crystal, space group, functional, remark, ionization potential (semilocal DFT) [eV], electron affinity at the semilocal level [eV]
RbZnSb(0001) surface, P6_3/mmc, r²SCAN+rVV10, about 2.4 eV more on a face of like energy, 1.15, 0.22
CaAl2S4(0001) surface, P-3m1, r²SCAN+rVV10, -, 5.65, 3.37